Calculated properties

formula & symmetry & system & theory & remark & transverse strain ε_[2$\bar{1}$$\bar{1}$0] under an applied tensile strain of 14.4% [%] & transverse strain ε_[2$\bar{1}$$\bar{1}$0] under an applied tensile strain of 14.7% [%] & transverse strain ε_[2$\bar{1}$$\bar{1}$0] under an applied tensile strain of 15.3% [%] & transverse strain ε_[2$\bar{1}$$\bar{1}$0] under an applied tensile strain of 16.6% [%] & transverse strain ε_[2$\bar{1}$$\bar{1}$0] under an applied tensile strain of 17.8% [%] & transverse strain ε_[2$\bar{1}$$\bar{1}$0] under an applied tensile strain of 18.4% [%] \\
\hline
AlN & P63mc & ordered alloy with B on 1 of 8 Al sites, wurtzite structure, neutral Al7BN8 cell of symmetry P3m1, in tension along [0001], other stresses relaxed & r2SCAN & the structure may change to another form before the highest stress & -1.6 & -1.7 & -1.7 & -1.7 & -1.7 & -1.7 \\